Computed values

With r2SCAN on r2SCAN+rVV10 geometries, we obtain for a free-standing (101) slab of tetragonal (P42/nmc) Hf0.5Zr0.5O2 with 6 cation layers (indexed on a 3.6 × 3.6 × 5.2 Å cell, Hf and Zr in alternate planes, bare, doped with 2 N for O and 1 O vacancy per 45 Å² cell, dopants in the second cation layer) (remark: not checked against measurements; the doped film is only metastable) a solution energy with NH3 consumed and H2O released of 2.334 eV per N and a change in vacuum-level offset upon doping (face nearer the dopants minus far face) of -1.02 eV.

Calculations on a free-standing (101) slab of tetragonal (P42/nmc) HfO2 with 6 cation layers (indexed on a 3.6 × 3.6 × 5.2 Å cell, bare, doped with 1 N for O and 1 F for O per 45 Å² cell, dopants in the middle layers) with one-shot HSE06 on r2SCAN+rVV10 orbitals and geometries (remark: not checked against measurements; the doped film is only metastable) yield a solution energy (taking up HF and NH3 and giving off H2O) of 1.927 eV per N.

With one-shot HSE06 on r2SCAN+rVV10 orbitals and geometries, we obtain for an isolated slab with 6 metal-atom layers built from bulk ferroelectric Pca21 ZrO2 in the (001) orientation (polar axis c, 1×2 cell, with 2 × (OH⁻ added on the positive face and H⁺ added on the negative face), doped with 2 N for O and 1 O vacancy per 53 Å² cell, dopants in the outermost cation layer at the polarization's positive face) (remark: not checked against measurements; includes a lasting rearrangement of the host) a solution energy with NH3 consumed and H2O released of 1.907 eV per N.